We ran TASK on Rb2TaNbO6 (space group R3m) (remark: doubtful) and found that its hole mass (harmonic mean over directions) is 1.539 m_e.